Simulation summary

monoclinic Al2GaBN4 in Pm, #6 by DFT-LDA (remark: doubtful) -> directionally averaged hole effective mass (harmonic mean) 0.803 mₑ